| Formula | Case | Theory | Remark | Minimum segregation energy over all sites, relative to a substitutional site in bulk Cu (negative if bound) [eV] |
|---|---|---|---|---|
| Sc segregant at the Σ11 (113)[1-10] STGB in fcc Cu | solute concentration at the boundary of 1 atom/0.85 nm² | DFT-PBEsol | the same calculation in r2SCAN missed its lab check | -0.36 |